Simulation summary

[HSE06 hybrid DFT] O vacancy with added H near the amorphous Al₂O₃/amorphous In₃GaZn₂O₈ interface, 2.6 Å into the amorphous In3GaZn2O8 from interface 1 (remark: one site in one model; shallow levels aren't counted; the passivant doesn't stay bonded at the defect; includes a wider rearrangement of the stack; its depth differs with its charge): only stable charge state within the gap of amorphous In₃GaZn₂O₈ = 3 e
[HISS] oxygen vacancy near the a-HfO₂/a-In₃GaZn₂O₈ interface, 0.0 Å into the amorphous HfO2 from interface 2 (remark: one site in one model; shallow levels aren't counted; includes a wider rearrangement of the stack; a lower structure may be missing): only stable charge state within the gap of amorphous In₃GaZn₂O₈ = 2 e